First-principles data

When ZnSnAs2 (I-42d) is measured, the band gap is 0.73 eV (chalcopyrite, at Γ). Within G₀W₀@r2SCAN, chalcopyrite ZnSnAs2 (start: r²SCAN) is found to have a least direct gap by G0W0 from r2SCAN of 0.69 eV and an excess of the least direct gap over the band gap by G0W0 from r2SCAN of 0.00 eV.

As measured, ThOTe (P4/nmm) has a density of 9.72 g/cm³ (PbFCl type, X-ray density, X-ray diffraction). ThOTe (P4/nmm) was studied in rev-vdW-DF2, where its density equals 9.63 g/cm³.

NaAuTe (Pnma) was studied in r²SCAN (remark: without LO-TO splitting), where its highest zone-center phonon frequency equals 199 cm⁻¹.

Rb2LuSi4O10F (P2_1/m) was studied in r²SCAN, where its density equals 3.85 g/cm³, its energy above competing phases equals -44 meV/atom and its cohesive energy equals 6.12 eV/atom.

Within r2SCAN+rVV10, Hf2GeTeSe (R3m) is found to have a net magnetic moment of 0.00 μB per atom.

Within r²SCAN, Sc2TcAl (P4/mmm) is found to have a volume of 18.0 Å³ per atom.

Within GGA-PBE, LaBeSi (P-6m2) is found to have a volume of 20.2 Å³ per atom.

Within r2SCAN+rVV10, CsSi4(SeH)3Se7 (P1) is found to have a density of 3.36 g/cm³, an energy above competing phases of 12 meV/atom and a cohesive energy of 3.50 eV/atom.

Within DFT-LDA, LiTlSe (P4/nmm) is found to have a net magnetic moment of 0.00 μB per atom.

CaZnF4 (I4_1/a) was studied in DD-r2SCANH with spin-orbit coupling, where its calculated band gap equals 11.16 eV.

AcAuPb (P63mc) was studied in r²SCAN, where its density equals 11.79 g/cm³, its cohesive energy equals 4.06 eV/atom and its states at Fermi level equals 0.112 per eV per atom.

Within r2SCAN+rVV10, Ga2Si3O7 (Cmc2_1) is found to have a volume of 13.7 Å³ per atom.

When TiO2 (Pbca) is measured, the density is 4.17 g/cm³ (brookite, given as relative density). When TiO2 (phase not stated) is measured, the cohesive energy is 6.45 eV per atom (heats of formation). brookite TiO2 was studied in r²SCAN, where its density equals 4.12 g/cm³, its energy above competing phases equals -146 meV/atom and its cohesive energy equals 6.78 eV/atom.

Within r2SCAN, for the best-conducting or the mean polarisation, CsHg2 (Imma) (remark: above a zero of ε1 at 1.75 eV that is too damped to count) is found to have an energy of the lowest plasmon for the best-conducting or the mean polarisation of 6.22 eV.

Within r²SCAN, MgOsIr2 (Imm2) is found to have a net magnetic moment of 0.00 μB per atom.

Within r²SCAN, Na2Ra (I4/mmm) is found to have a volume of 50.3 Å³ per atom.

BaCaSnS4 (I-4) was studied in r²SCAN, where its electron mass in the lightest direction equals 1.93 mₑ, its electron mass in the heaviest direction equals 2.82 mₑ, its density-of-states mass of the electrons equals 2.73 mₑ, its electrons' distance to the next band at their edge equals 1.50 eV, its electrons' least distance to the next band, among the states near their edge equals 0.60 eV and its hole mass in the lightest direction equals 0.64 mₑ.

Within a learned potential, Reuss's bound at 300 K, on a structure that the potential relaxed and DFT didn't, MgPd6BBi (P4_2/mmc) is found to have a Reuss bulk modulus at 300 K by a learned potential of 142.4 GPa.

Lu2(CN2)3 (C2/m) was studied in rev-vdW-DF2, where its net magnetic moment equals 0.00 μB per atom.

In experiments on Sn (gray, Fd-3m), the formation enthalpy is -0.5 kcal/mol (298 K). Within r²SCAN, β-Sn is found to have a formation energy of 0.13 eV per atom.

w-BAs was studied in r²SCAN, where its electronic permittivity by r2SCAN equals 9.14.

Within r²SCAN, K2TlAsOS2 (Cm) is found to have a density of 3.80 g/cm³, an energy above competing phases of 75 meV/atom and a cohesive energy of 3.26 eV/atom.

Within r²SCAN, MoPtSi (Pnma) is found to have a net magnetic moment of 0.00 μB per atom.

cubic perovskite BaMoO3 was studied in r²SCAN, where its mean ε2 of the transitions between bands from 800 to 2500 nm equals 5.6, its mean absorption of a small sphere in water from 700 to 1350 nm equals 12.5 μm² per μm³ and its mean absorption of a small sphere in water from 400 to 700 nm equals 28.6 μm² per μm³.

NaCuTe (P63/mmc) was studied in HSE, where its calculated band gap equals 1.69 eV.

Within r2SCAN+D4 with independent particles and HSE06's gap, Si4OCl4 (Amm2) is found to have a spread of the onset of absorption between polarisations of 2.27 eV.

Within HSE, BaHf(BO3)2 (R-3) is found to have a calculated band gap of 6.59 eV.

LaRuBN (P4/nmm) was studied in r²SCAN, where its volume equals 14.1 Å³ per atom.

BaAuTeF (Cmme) was studied in r2SCAN+rVV10, where its density equals 7.72 g/cm³, its energy above competing phases equals 14 meV/atom and its cohesive energy equals 4.49 eV/atom.

Within PBEsol, quasi-harmonic to first order, ordered Sr0.75Ca0.25Sn4 (Imm2) is found to have a mean linear thermal expansion at 300 K by PBEsol of 21.4 10⁻⁶/K, a mean Grüneisen parameter at 300 K by PBEsol of 1.94 and a thermal pressure coefficient at 300 K by PBEsol of 2.89 MPa/K.

KNaH2 (I-4m2) was studied in r2SCAN+rVV10, where its formation energy equals -0.23 eV per atom.

Within the Bethe-Salpeter equation (on r2SCAN's bands), Sb2O3 (Ama2) is found to have a binding energy of the lowest singlet exciton by the Bethe-Salpeter equation of 0.606 eV, a height of the first bright exciton above the lowest singlet of 0.000 meV and a height of the lowest singlet exciton above the lowest triplet of 626.2 meV.